First-principles data

α-cristobalite SiO₂(101) at a hydroxyl coverage of 4.9 nm⁻² (one OH per silanol Si), reaction O-H* + SiF4 → O-SiF3* + HF (first ligand exchange), simulation box cross-sectional area: 1.63 nm2; RPBE//r²SCAN+rVV10 (remark: r2SCAN+rVV10 missed its lab check on barriers); activation energy from the adsorbed state 1.24 eV; ETS relative to the separated reactants 1.31 eV; transition-state energy relative to the adsorbed products 1.08 eV; overall activation energy (maximum energy increase from any state to any later state, including desorption) 1.31 eV
otherwise hydrogen-terminated Ge(110) surface, reaction I* + H* → HI(g) (recombinative desorption) at two bonded surface atoms (Ge-I and Ge-H), slab model with a 1.36 nm² lateral cell; RPBE//r²SCAN+rVV10 (remark: r2SCAN+rVV10 missed its lab check on barriers); activation barrier 1.68 eV; barrier for the back reaction of the adsorbed products 0.04 eV; overall activation energy, largest rise from any state to a later one, with desorption included 1.68 eV
clean GaAs(110) surface, reaction AsH2C(CH3)3(g) → AsHC(CH3)3* + H* (dissociative adsorption; AsHC(CH3)3 goes to the Ga atom and H to the As atom) at two top atoms that face each other across a trough (bare Ga and bare As), slab model with a 1.35 nm² lateral cell; rev-vdW-DF2//r²SCAN+rVV10 (remark: r2SCAN+rVV10 missed its lab check on barriers); activation energy from the adsorbed state 0.53 eV; transition state energy with respect to the isolated reactants -0.28 eV; energy barrier of the reverse step 0.11 eV
β-Si₃N₄(0001) with NH₂ at 6.0 × 10¹⁴ cm⁻² and NH at 6.0 × 10¹⁴ cm⁻², reaction N-H* + AlH3(NEtMe2) → N-AlH2(NEtMe2)* + H2 (first ligand exchange), simulation box cross-sectional area: 1.50 nm2; RPBE//r²SCAN+rVV10 (remark: r2SCAN+rVV10 missed its lab check on barriers); activation energy from the adsorbed state 1.29 eV; ETS relative to the separated reactants 1.28 eV; transition-state energy relative to the adsorbed products 1.08 eV
Si(110), with one H on each top Si atom, etch step (*Si)(*SiH)2SiBr + Br(g) → (*SiH)2SiBr2 + *Si• (Br• breaking the Si-Si back bond), 1.25 nm² cell; RPBE//r²SCAN+rVV10 (remark: r2SCAN+rVV10 missed its lab check on barriers; a barrierless path may exist; a lower path may exist; semilocal DFT tends to lower or remove radicals' barriers; the etchant has already bound at the start; the saddle may be that of another motion); forward barrier measured from an intermediate 0.31 eV
hydroxylated α-Al₂O₃(0001) surface (15.3 bridging OH nm⁻²), reaction O-H* + (O)2MoCl3* → (O)3MoCl2* + HCl (later ligand exchange; following O-H* + MoCl5 → O-MoCl4* + HCl and then O-H* + O-MoCl4* → (O)2MoCl3* + HCl; the grafted Mo is bonded to two O and one OH of the surface), slab model with a 1.37 nm² lateral cell; RPBE//r²SCAN+rVV10 (remark: r2SCAN+rVV10 missed its lab check on barriers; a higher saddle may lie on the way); activation barrier 0.60 eV; barrier for the back reaction of the adsorbed products 0.17 eV; overall activation energy, largest rise from any state to a later one, with desorption included 0.60 eV
bare β-Ga2O3(010), ligand transfer O* + TiF4 → O-TiF3* + F*, which hands F to a top Ga atom (originally bonded to 3 O), 1.37 nm² cell; rev-vdW-DF2//r²SCAN+rVV10 (remark: not checked against measurements; a higher saddle may lie on the way; the saddle may be that of another motion; the surface is metastable, as it has a lower form); activation energy from the adsorbed state 0.03 eV; TS energy relative to separated reactants -2.44 eV; Eb,rev 0.09 eV